Si(100)-(2×1) with every dimer capped by one OH and one H, the OH groups aligned on one side of the row, surface Si atom (bonded to O and Si, and to 2 O of the adsorbate; 0.3 Å below the adsorbate-free surface's top heavy atom) beside reacted H2O2 (split into 2 × OH (on Si)), coverage 0.85 per nm² | HSE06 ΔSCF on r2SCAN+rVV10 geometries (remark: other products may be lower) | core-level Si 2p3/2 binding energy (from the vacuum level of the adsorbate-free surface, calibrated to one measured line) 106.30 eV | core-level Si 2p3/2 binding-energy shift (relative to the substrate's own line) 2.62 eV
(2×2)-O_hcp/Ru(0001) at θ_O = 0.25, Si atom (in ClHSi; bonded to H and Cl, and to O and Ru of the surface) of reacted SiH2Cl2 (split into ClHSi (on O and Ru), H (on Ru) and Cl (on Ru)), coverage 0.99 per nm² | r2SCAN ΔSCF on r2SCAN+rVV10 geometries (remark: its lab check passed, but had no case like this; other products may be lower) | core-level Si 2p3/2 binding energy (from the Fermi level, calibrated to one measured line) 100.43 eV
gaseous silicon tetraiodide (SiI4), Si atom (bonded to 4 I), isolated molecule | PBEsol ΔSCF on r2SCAN+rVV10 geometries | core-level Si 2p3/2 binding energy (from the vacuum level, calibrated to one measured line) 108.71 eV | core-level Si 2p3/2 binding-energy shift (relative to Si bonded to 4 H in gaseous SiH4) 1.61 eV
non-crystalline SiO₂ carrying 4.1 Si-CH₃ terminations per nm² of surface, Si atom (in a molecule with no bond to the surface; bonded to 3 O and C) of intact adsorbed Si(nPr)(OMe)3, coverage 0.69 per nm² | PBEsol ΔSCF on r2SCAN+rVV10 geometries (remark: its lab check passed, but had no case like this; one small patch, and a learned potential made the glass) | core-level Si 2p3/2 binding energy (from the vacuum level of the adsorbate-free surface, calibrated to one measured line) 106.30 eV | core-level Si 2p3/2 binding-energy shift (relative to the substrate's own line) -1.53 eV
bare Cu(111), Si atom (bonded to 3 H and N, and to 2 Cu of the surface) of intact adsorbed SiH3(NiPr2), coverage 1.14 per nm² | RPBE ΔSCF on r2SCAN+rVV10 geometries (remark: its lab check passed, but had no case like this; at best metastable, as a reacted form is lower) | core-level Si 2p3/2 binding energy (from the Fermi level, calibrated to one measured line) 100.47 eV
pristine NiSi(010) in the Pnma setting with b as the smallest lattice parameter, surface Si atom (bonded to 4 Ni, and to C of the adsorbate; 0.2 Å above the adsorbate-free surface's top heavy atom) beside reacted CF2 (split into CF (on Ni and Si) and F (on Si)), coverage 0.89 per nm² | RPBE ΔSCF on r2SCAN+rVV10 geometries (remark: its lab check passed, but had no case like this; the thin slab distorts; the surface is metastable, as it has a lower form; other products may be lower) | core-level Si 2p3/2 binding energy (from the Fermi level, calibrated to one measured line) 99.21 eV | core-level Si 2p3/2 binding-energy shift (relative to the substrate's own line) -0.47 eV
clean CoSi₂(111) with the surface stacking sequence Si/Co/Si, surface Si atom (bonded to 3 Co and Si, and to F of the adsorbate; level with the adsorbate-free surface's top heavy atom) beside reacted MoF6 (split into F4Mo (on Co and Si) and 2 × F (on Si)), coverage 0.91 per nm² | r2SCAN ΔSCF on r2SCAN+rVV10 geometries (remark: its lab check passed, but had no case like this; other products may be lower) | core-level Si 2p3/2 binding energy (from the Fermi level, calibrated to one measured line) 99.97 eV | core-level Si 2p3/2 binding-energy shift (relative to the substrate's own line) 0.58 eV | initial-state part of the Si 2p3/2 shift (relative to the substrate's own line) 0.52 eV | final-state (screening) part of the Si 2p3/2 shift (relative to the substrate's own line) 0.06 eV
gaseous disilazane, Si atom (bonded to 3 H and N; one of 2 alike), isolated molecule | r2SCAN ΔSCF on r2SCAN+rVV10 geometries | core-level Si 2p3/2 binding energy (from the vacuum level, calibrated to one measured line) 107.09 eV | core-level Si 2p3/2 binding-energy shift (relative to Si bonded to 4 H in gaseous SiH4) -0.01 eV | initial-state part of the Si 2p3/2 shift (relative to Si bonded to 4 H in gaseous SiH4) 0.20 eV | final-state (screening) part of the Si 2p3/2 shift (relative to Si bonded to 4 H in gaseous SiH4) -0.21 eV
bare C54-TiSi2(001), surface Si atom (bonded to 2 Si and 4 Ti, and to C of the adsorbate; level with the adsorbate-free surface's top heavy atom) beside intact adsorbed pyridine, coverage 0.64 per nm² | RPBE ΔSCF on r2SCAN+rVV10 geometries (remark: its lab check passed, but had no case like this; the thin slab distorts; the surface is metastable, as it has a lower form) | core-level Si 2p3/2 binding energy (from the Fermi level, calibrated to one measured line) 99.35 eV | core-level Si 2p3/2 binding-energy shift (relative to the substrate's own line) 0.27 eV
bare (0001) β-Si₃N₄, surface Si atom (bonded to 3 N, and to O of the adsorbate; 0.2 Å below the adsorbate-free surface's top heavy atom) beside reacted H2O (split into OH (on Si) and H (on N)), coverage 0.67 per nm² | PBEsol ΔSCF on r2SCAN+rVV10 geometries (remark: its lab check passed, but had no case like this; the surface is metastable, as it has a lower form; other products may be lower) | core-level Si 2p3/2 binding energy (from the vacuum level of the adsorbate-free surface, calibrated to one measured line) 107.11 eV | core-level Si 2p3/2 binding-energy shift (relative to the substrate's own line) 0.39 eV
bare Ge(100) p(2×2) surface with tilted dimers, Si atom (in Cl3Si; bonded to 3 Cl, and to Ge of the surface) of reacted SiCl4 (split into Cl3Si (on Ge) and Cl (on Ge)), coverage 0.78 per nm² | r2SCAN ΔSCF on r2SCAN+rVV10 geometries (remark: its lab check passed, but had no case like this; other products may be lower) | core-level Si 2p3/2 binding energy (from the vacuum level of the adsorbate-free surface, calibrated to one measured line) 107.08 eV
Si₀.₅Ge₀.₅(100) with Si–OH and Ge–H on every dimer, alternating sides along the dimer row, surface Si atom (bonded to O and 3 Ge; 1.5 Å below the surface's top heavy atom) | PBEsol ΔSCF on r2SCAN+rVV10 geometries (remark: one random arrangement of the alloy) | core-level Si 2p3/2 binding energy (from the vacuum level, calibrated to one measured line) 104.60 eV | core-level Si 2p3/2 binding-energy shift (relative to the substrate's own line) 0.83 eV
adsorbate-free W(110), Si atom (bonded to 2 H and N, and to 2 W of the surface; one of 2 alike) of intact adsorbed trisilylamine, coverage 0.88 per nm² | PBEsol ΔSCF on r2SCAN+rVV10 geometries (remark: its lab check passed, but had no case like this; partly dissociated, with a bond stretched by over 18%; at best metastable, as a reacted form is lower) | core-level Si 2p3/2 binding energy (from the Fermi level, calibrated to one measured line) 100.59 eV
gaseous dichlorodimethylsilane (SiMe2Cl2), Si atom (bonded to 2 C and 2 Cl), isolated molecule | PBEsol ΔSCF on r2SCAN+rVV10 geometries | core-level Si 2p3/2 binding energy (from the vacuum level, calibrated to one measured line) 107.98 eV | core-level Si 2p3/2 binding-energy shift (relative to Si bonded to 4 H in gaseous SiH4) 0.88 eV
bare Ir(111), Si atom (bonded to 2 F, and to 2 Ir of the surface) of intact adsorbed SiF2, coverage 0.98 per nm² | RPBE ΔSCF on r2SCAN+rVV10 geometries (remark: its lab check passed, but had no case like this) | core-level Si 2p3/2 binding energy (from the Fermi level, calibrated to one measured line) 100.58 eV